{"formula": "monoclinic HfPtS4", "sg": "P2/m", "case": "-3.6% equibiaxial strain in (100)", "xc": "rev-vdW-DF2", "remark": "doubtful", "electron band mass [m₀]": 0.63}
{"formula": "HfZrO4", "sg": "I41/a", "case": "+1% uniaxial strain along [001]", "xc": "optB88-vdW", "electron band mass [m₀]": 0.88}
{"formula": "h-BN", "case": "uniaxial [1-100] strain of +1.6%", "xc": "LDA", "electron band mass [m₀]": 0.51}
{"formula": "NaTlF4", "sg": "R-3m", "xc": "PBE", "electron band mass [m₀]": 0.62}